DFT results

According to r²SCAN+rVV10, the face-centered cubic Al(111)/trigonal GeO2(10-11) interface has a shortest distance across of 1.85 Å and an interface dipole of -0.297 eV.

According to r²SCAN+rVV10, the hexagonal NbAu2(10-10)/cubic InSb(111)B interface, lattice match 3 has a shortest distance across of 2.80 Å and an interface dipole of -0.644 eV.

At the r²SCAN+rVV10 level, the face-centered cubic Al(111)/rhombohedral RbNdS2(0001) interface shows a shortest distance across of 3.77 Å and an interface dipole of 1.92 eV.

According to r²SCAN+rVV10, Fm-3m CoSi2(110) on Pmc21 AlGaN2(100) [wurtzite (11-20)] has a shortest distance across of 1.80 Å and an interface dipole of 1.13 eV.

According to r²SCAN+rVV10, the monoclinic AlGa3N4(010) [wurtzite (11-20)]/rhombohedral LaAlO3(01-12) interface has a shortest distance across of 1.79 Å.

According to r²SCAN+rVV10, the face-centered cubic Pt(111)/orthorhombic Ba2ZnSb2(010) interface has a shortest distance across of 2.64 Å and an interface dipole of 3.24 eV.

At the r²SCAN+rVV10 level, the tetragonal FePd(001)/cubic GaP(100) interface, lattice match 2 shows a shortest distance across of 2.17 Å and an interface dipole of -1.47 eV.

At the r²SCAN+rVV10 level, the hexagonal NbAu2(10-10)/zircon GdVO4(100) interface shows a shortest distance across of 1.93 Å and an interface dipole of -0.439 eV.

According to r²SCAN+rVV10, the A15 W(100)/orthorhombic ScAlN2(010) [wurtzite (10-10)] interface has a shortest distance across of 1.93 Å and an interface dipole of 2.25 eV.

According to r²SCAN+rVV10, the tetragonal Cu2HgSiTe4(001)/cubic Si(100) interface has a shortest distance across of 2.29 Å and an interface dipole of -0.443 eV.

At the r²SCAN+rVV10 level, the orthorhombic BaPd(010)/tetragonal GeO2(100) interface shows a shortest distance across of 2.59 Å and an interface dipole of -3.27 eV.

At the r²SCAN+rVV10 level, the cubic Ca3SnO(110)/trigonal SiO2(10-11) interface, lattice match 2 shows a shortest distance across of 2.20 Å.